OFR2 gives a V_{Ga}^{×} center (site 1 of 3) in As2 Ga3 In1 N2 [Pm] (relative to the pure elements, supercell of 32 atoms) (remark: doubtful: it includes the strain energy of another functional's geometry) a defect formation energy of 1.9 eV.

TM gives a neutral Ag-on-Au antisite (site 2 of 2) in Au6AgSn [P-6m2] (24-atom cell, from the pure elements) (remark: doubtful: it includes the strain energy of another functional's geometry) a defect formation energy of -0.1 eV.

DFT (LDA) gives a C_{i}^{×} center in Ga5 Hf1 Ru1 [P4/mmm] (relative to the pure elements, supercell of 28 atoms) (remark: doubtful: it includes the strain energy of another functional's geometry) a defect formation energy of 1.3 eV.

hybrid DFT (HSE06) gives a Zr_{Pt}^{×} center (next to 4 Pt, 7 Zn and 1 Zr) in Pt6 Zn5 Zr1 [C2/m] (relative to the pure elements, supercell of 36 atoms) (remark: doubtful: it includes the strain energy of another functional's geometry) a defect formation energy of 1.4 eV.